DFT results

PBE+D3(BJ) gives neutral Ge_{Si} in ordered Ge0.75Si0.25O2 (C2/m, no. 12) (48-atom cell, chemical potentials of the pure elements) (remark: doubtful: it includes the strain energy of another functional's geometry) a formation energy of 3.55 eV.

DFT (LDA) gives a neutral Ta interstitial in M'-YTaO4 (P2/c) (24-atom cell, from the pure elements) (remark: doubtful: it includes the strain energy of another functional's geometry) a formation energy of 3.13 eV.